crystal & symmetry & case & method & electronic DOS in a window of about ±0.4 eV centered on the Fermi energy [states/eV per atom] \\
\hline
Pt3S2Se2Te2 & P3m1, trigonal & neutral tellurium antisite on the platinum site (next to 3 S and 3 Se), calculated in a cell of 36 atoms & DFT (LDA) & 0.326 \\
rutile iridium(IV) oxide & - & lithium substitutional on iridium, substituted fraction x = 1/8 & rMS-RPBEl & 0.459 \\
ZrCuAl intermetallic & P-6m2, hexagonal & - & DFT-HSE06 & 0.413 \\
scandium platinum carbide (Sc3PtC) & Imma, orthorhombic & neutral missing scandium atom (15-fold site), calculated in a cell of 30 atoms & r²SCAN+D3(BJ) & 0.684 \\